DFT results

hybrid DFT (HSE06) gives the (010) surface of NbPd2 (Immm) (9.8 Å film) a work function of 4.26 eV.
DFT (LDA) predicts that a film with its surfaces parallel to the (100) planes of Sn1 Te5 (film thickness ~11 Å) has a work function of 5.16 eV.
DFT (LDA) gives the (001) surface plane of In2 Ir1 La1 (Cmcm) (film 16.3 angstroms in thickness) a work function of 4.11 eV.
DFT (r2SCAN) gives the (001) surface plane of P1 Sc1 Ti1 (P4/nmm) (film 14.1 angstroms in thickness) a work function of 2.41 eV.
TM predicts that a film with its surfaces parallel to the (101) planes of Nb2 Ta5 (approx. thickness: 10 Å, orientation: {710} (parent cubic basis), substitution: W for outermost Ta) has a work function of 3.90 eV.
DFT (r2SCAN) gives the (110) surface plane of Ir1 Ti1 V2 (Ama2) (film 5.9 angstroms in thickness) a work function of 4.05 eV.
SG4 predicts that the (110) surface plane of Bi1 In2 Te1 (Cmcm) (film 9.1 angstroms in thickness) (remark: doubtful) has a work function of 4.23 eV.
DFT (r2SCAN) gives the (001) surface of Ti3V2N4 (C2/m) (12.4 Å film) a work function of 3.84 eV.
DFT (r2SCAN) predicts that the (100) surface plane of Al3 Co1 Ru2 (P4/nmm) (film 6.2 angstroms in thickness) (remark: doubtful) has a work function of 4.82 eV.
DFT (PBEsol) predicts that the (11-20) surface of Fe2PtNi (R-3m) (5.2 Å film) has a work function of 4.62 eV.
mBEEF predicts that the (100) surface plane of ordered Hf₀.₅Ti₀.₅TaGe (I4mm) (film 3.8 angstroms in thickness) has a work function of 3.95 eV.
DFT (r2SCAN) gives the (100) surface plane of Al1 Ca1 Mg1 Pt2 (I4̄m2) (film 12.3 angstroms in thickness) a work function of 3.64 eV.